Computed values

| Crystal | Method | Remark | Electronic energy of reaction [eV] | Thermodynamic driving force as ΔG of reaction at 200 °C, each gas at 1 bar [eV] | Thermodynamic driving force as ΔG of reaction at 300 °C, each gas at 1 bar [eV] | Thermodynamic driving force as ΔG of reaction at 400 °C, each gas at 1 bar [eV] |
|---|---|---|---|---|---|---|
| the reaction Mo((CH3)3CN)2(N(CH3)2)2(g) + 8/3 SiH3Cl(g) → MoSi2(s) + 2/3 SiCl4(g) + 2 CH3C(CH2)CH3(g) + 2 CH3NCH2(g) + 6 H2(g) + N2(g) | rev-vdW-DF2 | this method missed its lab check, putting depositions too far uphill | 2.07 | -3.77 | -4.80 | -5.84 |